adsorbate-free Mo(110), reaction Ta(NMe2)5 → Ta(NMe2)4* + NMe2* (dissociative adsorption), 1.12 nm² cell by r²SCAN+rVV10 (remark: this method missed its lab check on barriers; a higher saddle may lie on the way; no saddle was found) -> activation barrier (from the start of the path) 0.00 eV
amorphous InGaZnO4 of low density (4.75 g/cm³), O atom (bonded to 2 Ga and 1 Zn at 1.83 to 1.90 Å), defect-free, quenched sample 8 by r²SCAN with semicore states (remark: such values missed their lab check; a learned potential made the glass; the sign means little, as η is near 1) -> quadrupole coupling C_Q of ¹⁷O 5.46 MHz